{"formula": "monoclinic Ga2O3", "case": "vacant Ga site (Va(Ga)), charge +1, spin 1, on the Ga site with 4 O at a mean 1.84 Å, about C1 symmetry, nucleus: Ga with 6 O at 1.90 to 2.12 Å, 1.97 Å from the atom with the most spin", "xc": "HSE06", "remark": "a lower, rearranged state exists; the state is in doubt; the isotropic part lacks core polarization", "principal value of A(⁶⁹Ga) closest to zero [MHz]": -40.9, "middle principal value of A(⁶⁹Ga) by magnitude [MHz]": -41.4, "⁶⁹Ga A-tensor eigenvalue of largest magnitude [MHz]": -42.5}
{"formula": "zinc-blende AsGa", "sg": "#216", "case": "F substituting for As (F(As)), charge +1, spin 1/2, about Cs symmetry, nucleus: Ga with 4 As at 2.45 to 2.47 Å, 4.06 Å from the atom with the most spin", "xc": "HSE06", "remark": "this charge is never the stable one; the isotropic part lacks core polarization", "principal value of A(⁶⁹Ga) closest to zero [MHz]": 97.0, "middle principal value of A(⁶⁹Ga) by magnitude [MHz]": 98.7, "⁶⁹Ga A-tensor eigenvalue of largest magnitude [MHz]": 113}
{"formula": "wurtzite GaN", "case": "H interstitial paired with P substituting for N (H(i)–P(N)), charge 0, spin 1/2, about Cs symmetry, nucleus: Ga with 3 N at 1.93 to 1.94 Å and 1 P at 2.27 Å, 3.95 Å from the atom with the most spin", "xc": "HSE06", "remark": "this charge is never the stable one; the isotropic part lacks core polarization", "principal value of A(⁶⁹Ga) closest to zero [MHz]": 623, "middle principal value of A(⁶⁹Ga) by magnitude [MHz]": 623, "⁶⁹Ga A-tensor eigenvalue of largest magnitude [MHz]": 767}
{"formula": "monoclinic GaInO4Zn", "sg": "#10", "case": "Co substituting for Ga (Co(Ga)), Ga and Zn ordered in rows, charge +1, spin 3/2, about Cs symmetry, nucleus: Ga with 5 O at 1.86 to 2.14 Å, 3.32 Å from the atom with the most spin, mean of 2 alike", "xc": "HSE06", "remark": "the ground state is unsure; the isotropic part lacks core polarization", "principal value of A(⁶⁹Ga) closest to zero [MHz]": 3.83, "middle principal value of A(⁶⁹Ga) by magnitude [MHz]": 4.61, "⁶⁹Ga A-tensor eigenvalue of largest magnitude [MHz]": 7.88}
{"formula": "zinc-blende GaP", "sg": "#216", "case": "interstitial Ga (Ga(i)), charge 0, spin 1/2, about Cs symmetry, nucleus: Ga with 3 P at 2.38 to 2.62 Å and 4 Ga at 2.67 to 2.76 Å, part of the defect, 2.67 Å from the atom with the most spin", "xc": "HSE06", "remark": "this charge is never the stable one; the state is in doubt; the isotropic part lacks core polarization", "principal value of A(⁶⁹Ga) closest to zero [MHz]": -5.90, "middle principal value of A(⁶⁹Ga) by magnitude [MHz]": -7.29, "⁶⁹Ga A-tensor eigenvalue of largest magnitude [MHz]": 43.4}